First-principles data

HISS predicts that a vacancy of O in monoclinic HfO2 (P21/c) (on the O site with 4 Hf neighbours at a mean 2.20 Å, net spin 1 μB at charge +1 and 0 μB at charge 0, in a metastable form at charge +1) (remark: this method missed its lab check) has a transition level above valence band (+1/0) of 4.31 eV and a transition level below conduction band (+1/0) of 2.26 eV.
LAK on r²SCAN geometries predicts that an O atom (bonded to 1 In, 1 Ga and 1 Zn; 2.95 Å from the defect) at an O vacancy holding one H (charge +1; as H on metal; the missing O was bonded to 3 In; nearest metals In at 2.0 Å, In at 2.1 Å, In at 2.3 Å, Zn at 3.1 Å and In at 3.1 Å) in amorphous InGaZnO₄ (remark: such values missed their lab check; a learned potential made the glass) has a quadrupole coupling C_Q of ¹⁷O of 4.26 MHz.